Simulation summary

* Pd$_8$Bi$_2$Te (C2/m): DFT (r2SCAN) imaginary dielectric function ε$_2$ (interband only) at 0.5 eV 62, imaginary dielectric function ε$_2$ (interband only) at 0.75 eV 46, imaginary dielectric function ε$_2$ (interband only) at 1 eV 36, imaginary dielectric function ε$_2$ (interband only) at 1.25 eV 31, imaginary dielectric function ε$_2$ (interband only) at 1.5 eV 24, imaginary dielectric function ε$_2$ (interband only) at 2 eV 19
* ScRu$_5$Ga$_6$ (Immm): DFT (r2SCAN) imaginary dielectric function ε$_2$ (interband only) at 0.5 eV 41, imaginary dielectric function ε$_2$ (interband only) at 0.75 eV 40, imaginary dielectric function ε$_2$ (interband only) at 1 eV 34, imaginary dielectric function ε$_2$ (interband only) at 1.25 eV 24, imaginary dielectric function ε$_2$ (interband only) at 1.5 eV 27, imaginary dielectric function ε$_2$ (interband only) at 2 eV 19
* NbFe$_3$B$_2$ (Cmmm): DFT (r2SCAN) imaginary dielectric function ε$_2$ (interband only) at 0.5 eV 72, imaginary dielectric function ε$_2$ (interband only) at 0.75 eV 61, imaginary dielectric function ε$_2$ (interband only) at 1 eV 41, imaginary dielectric function ε$_2$ (interband only) at 1.25 eV 32, imaginary dielectric function ε$_2$ (interband only) at 1.5 eV 26, imaginary dielectric function ε$_2$ (interband only) at 2 eV 22
* Sc8Ni2Ru (C2/m): DFT (r2SCAN) imaginary dielectric function ε$_2$ (interband only) at 0.5 eV 44, imaginary dielectric function ε$_2$ (interband only) at 0.75 eV 35, imaginary dielectric function ε$_2$ (interband only) at 1 eV 23, imaginary dielectric function ε$_2$ (interband only) at 1.25 eV 21, imaginary dielectric function ε$_2$ (interband only) at 1.5 eV 20, imaginary dielectric function ε$_2$ (interband only) at 2 eV 19
* ScTa4B6 (Cmmm): DFT (r2SCAN) imaginary dielectric function ε$_2$ (interband only) at 3 eV 14, imaginary dielectric function ε$_2$ (interband only) at 5 eV 11
* Ti$_2$Nb$_6$Ru (C2/m): DFT (r2SCAN) imaginary dielectric function ε$_2$ (interband only) at 3 eV 18, imaginary dielectric function ε$_2$ (interband only) at 5 eV 15
* La$_3$Ga$_4$Ge$_4$ (Immm): DFT (r2SCAN) imaginary dielectric function ε$_2$ (interband only) at 3 eV 16, imaginary dielectric function ε$_2$ (interband only) at 5 eV 7.4
* Hf4Ni3Ir (Pm): DFT (r2SCAN) imaginary dielectric function ε$_2$ (interband only) at 3 eV 14, imaginary dielectric function ε$_2$ (interband only) at 5 eV 11